| formula | theory | remark | log10 of the rate constant in cm³ molecule⁻¹ s⁻¹ (100 °C, high-pressure limit) | log10 of the rate constant in cm³ molecule⁻¹ s⁻¹ (200 °C, high-pressure limit) | log10 of the rate constant in cm³ molecule⁻¹ s⁻¹ (300 °C, high-pressure limit) | log10 of the rate constant in cm³ molecule⁻¹ s⁻¹ (400 °C, high-pressure limit) |
|---|---|---|---|---|---|---|
| homogeneous gas-phase protolytic reaction between TaBr3I2 and HI producing TaBr2I3 and HBr | transition-state theory with Eckart tunneling on PBE0-D3(BJ)//ωB97X-D3(BJ) | the same calculation in ωB97M-V missed its lab check on rates | -15.7 | -15.3 | -15.0 | -14.8 |
| homogeneous gas-phase protolytic reaction between InHCl2 and H2 producing InH2Cl and HCl | transition-state theory with Eckart tunneling on ωB97M-V//ωB97X-D3(BJ) | this method missed its lab check on rates | -29.4 | -25.7 | -23.2 | -21.5 |
| gas-phase protolysis TiHCpCl2 + H2 → TiH2CpCl + HCl | transition-state theory with Eckart tunneling on ωB97M-V//ωB97X-D3(BJ) | this method missed its lab check on rates | -34.5 | -29.6 | -26.4 | -24.2 |
| homogeneous gas-phase protolytic reaction between TiFI3 and HF producing TiF2I2 and HI | transition-state theory with Eckart tunneling on ωB97M-V//ωB97X-D3(BJ) | this method missed its lab check on rates | -17.2 | -16.2 | -15.5 | -15.0 |